Simulation summary

monoclinic AgZn4 [C2/m, #12] | vdW-DF3-opt2 | density of states within about 0.2 eV of the Fermi level: 0.272 states/eV per atom
ZrMoSi [Pnma], (010) surface, 7.0 Å film | GGA-PBEsol | density of states within about 0.2 eV of the Fermi level: 0.616 states/eV per atom
tetragonal TiAu4 [I4/m, #87], (100) surface, 6.5 Å film | GGA-PBEsol | density of states within about 0.2 eV of the Fermi level: 0.780 states/eV per atom
monoclinic Ni7Al3 [C2/m, #12] | optPBE-vdW | density of states within about 0.2 eV of the Fermi level: 0.682 states/eV per atom
cubic BaNiSn [P2_13, #198], (110) surface, 9.7 Å film | SG4 | density of states within about 0.2 eV of the Fermi level: 0.548 states/eV per atom
CaPtGa2, film, in (010) orientation,, about 10 Å thick, with Sr for the outermost Ca | HSE | density of states within about 0.2 eV of the Fermi level: 0.361 states/eV per atom
La6IrSn2 [P-62m], (10-10) surface, 22.0 Å film | r²SCAN | density of states within about 0.2 eV of the Fermi level: 0.990 states/eV per atom
trigonal NiPtBi2 [P-3m1, #164], (11-20) surface, 8.5 Å film | GGA-PBEsol | density of states within about 0.2 eV of the Fermi level: 0.580 states/eV per atom
CrGe [P6/mmm] | r2SCAN+SOC | density of states within about 0.2 eV of the Fermi level: 0.727 states/eV per atom
TaIr2Ga, (100) film, about 8 Å thick ({110} on the underlying tetragonal axes), with In for the outermost Ga | DFT-LDA (remark: doubtful) | density of states within about 0.2 eV of the Fermi level: 0.622 states/eV per atom
monoclinic La3In2Ga2 [C2/m, #12], (010) surface, 10.4 Å film | HSE12 | density of states within about 0.2 eV of the Fermi level: 0.572 states/eV per atom
tetragonal TaCo3 [I4/mmm, #139], (100) surface, 3.6 Å film | GGA-PBEsol | density of states within about 0.2 eV of the Fermi level: 1.582 states/eV per atom | spin polarisation near the Fermi level: -38.40 % | largest spin moment on one atom: 0.839 μB
Ti2Fe3Pt4 [C2/m] | HISS | density of states within about 0.2 eV of the Fermi level: 0.308 states/eV per atom | spin polarisation near the Fermi level: -3.31 % | largest spin moment on one atom: 3.425 μB
Ca3Hf2TaN6 [C2/m], (100) surface, 13.9 Å film | r²SCAN | density of states within about 0.2 eV of the Fermi level: 0.134 states/eV per atom
hexagonal VGe2 [P6_222, #180], (11-20) surface, 6.3 Å film | DFT-LDA | density of states within about 0.2 eV of the Fermi level: 0.656 states/eV per atom
trigonal Pd7Ag2 [P-31m, #162] | GGA-PBEsol | density of states within about 0.2 eV of the Fermi level: 1.379 states/eV per atom | shear modulus (Hill average): 55.69 GPa | Young's modulus (Hill average): 151.7 GPa | elastic constant C11: 281.5 GPa | elastic constant C12: 143.9 GPa | elastic constant C13: 126.0 GPa
hexagonal Ta2IrAl3 [P6_3/mmc, #194], (10-10) surface, 8.9 Å film | GGA-PBEsol | density of states within about 0.2 eV of the Fermi level: 0.462 states/eV per atom
monoclinic Ba2CaNbO6 [C2/m, #12], (010) surface, 8.9 Å film | r²SCAN | density of states within about 0.2 eV of the Fermi level: 0.976 states/eV per atom
monoclinic Ba3LaO4 [C2/m, #12], (010) surface, 9.4 Å film | vdW-DF-cx | density of states within about 0.2 eV of the Fermi level: 0.337 states/eV per atom
rhombohedral YScAsTe [R3m, #160], (11-20) surface, 6.0 Å film | DFT-LDA | density of states within about 0.2 eV of the Fermi level: 0.682 states/eV per atom
trigonal IrNi2Sb6 [P-31m, #162], (11-20) surface, 13.3 Å film | r2SCAN+rVV10 | density of states within about 0.2 eV of the Fermi level: 0.419 states/eV per atom
monoclinic Fe2Pd5 [C2/c, #15], (001) surface, 10.5 Å film | GGA-PBEsol | density of states within about 0.2 eV of the Fermi level: 0.854 states/eV per atom | spin polarisation near the Fermi level: -63.88 %
tetragonal Pt4ZnAl3 [I4/mmm, #139], (100) surface, 10.0 Å film | GGA-PBEsol (remark: doubtful) | density of states within about 0.2 eV of the Fermi level: 0.395 states/eV per atom
tetragonal BaAu2GaAl [P4/nmm, #129], (100) surface, 9.2 Å film | GGA-PBEsol | density of states within about 0.2 eV of the Fermi level: 0.688 states/eV per atom
tetragonal PuIr2Si2 [P4/nmm, #129] | GGA-PBEsol (remark: not the ground state) | density of states within about 0.2 eV of the Fermi level: 2.128 states/eV per atom | spin polarisation near the Fermi level: 76.89 % | largest spin moment on one atom: 4.764 μB
tetragonal Fe5Ir4 [I4/mmm, #139], (100) surface, 7.8 Å film | GGA-PBEsol | density of states within about 0.2 eV of the Fermi level: 1.477 states/eV per atom | spin polarisation near the Fermi level: -5.76 % | largest spin moment on one atom: 2.767 μB
tetragonal Hf2PtSi2 [P4/mbm, #127], (100) surface, 12.6 Å film | r²SCAN | density of states within about 0.2 eV of the Fermi level: 0.386 states/eV per atom
cubic HfPo [Fm-3m, #225], (001) surface, 8.9 Å film | PBEsol+SOC (remark: doubtful) | density of states within about 0.2 eV of the Fermi level: 1.499 states/eV per atom
tetragonal ordered MoGe0.5Si1.5 [P4mm, #99], (110) surface, 9.1 Å film | mBEEF | density of states within about 0.2 eV of the Fermi level: 0.409 states/eV per atom
BaZn2Al5 [Immm] | r2SCAN+D3(BJ)+SOC | density of states within about 0.2 eV of the Fermi level: 0.250 states/eV per atom
Nb2Mo3 [R-3m], (11-20) surface, 9.0 Å film | HSEsol | density of states within about 0.2 eV of the Fermi level: 0.588 states/eV per atom
tetragonal Ba2Cd [I4/mmm, #139], (110) surface, 8.9 Å film | DFT-LDA | density of states within about 0.2 eV of the Fermi level: 1.229 states/eV per atom